First-principles data

Task: estimate the r2SCAN result for CaCu3Sc2 (space group P4/mmm).
Answer: mean Bader effective charge QB of Ca 1.27 e, mean Bader effective charge QB of Sc 1.48 e and mean Bader effective charge QB of Cu -1.41 e